Simulation summary

Al2VO5 (aluminum vanadium oxide) in Cmcm, No. 63 | r2SCAN+U (remark: the magnetic order is undecided) | largest atomic moment 0.79 μB | magnetisation 0.15 T | lead of parallel spins over the best other order 0.0 meV per magnetic atom
Sc3SbSe2 in C2/c, No. 15 | DFT-r2SCAN | energy of formation -1.6 eV per atom
V8O (vanadium oxide) in P42/mnm, No. 136 | r2SCAN+rVV10 (remark: without scattering by electrons; metallic, and in good metals electrons carry most of the heat; the lattice part leaves out scattering by electrons, so may be too high) | lattice thermal conductivity along a at 300 K by the Boltzmann equation in r2SCAN 31.03 W/(m K) | lattice thermal conductivity along b at 300 K by the Boltzmann equation in r2SCAN 31.03 W/(m K) | lattice thermal conductivity along c at 300 K by the Boltzmann equation in r2SCAN 61.40 W/(m K) | mean lattice thermal conductivity with one isotope of each element at 300 K by the Boltzmann equation in r2SCAN 41.18 W/(m K) | lattice thermal conductivity in its best direction at 300 K by the Boltzmann equation in r2SCAN 61.40 W/(m K)
Er2Cu2In in P4/mbm | DFT-r2SCAN | volume 20 Å³ per atom